crystal; case; functional; remark; ¹⁷O quadrupolar coupling constant C_Q [MHz]
amorphous InGaZnO4 of low density (4.75 g/cm³); O atom (bonded to 1 In and 2 Ga at 1.83 to 2.29 Å), defect-free, quenched sample 8; r²SCAN with semicore states; "such values missed their lab check; a learned potential made the glass"; -4.93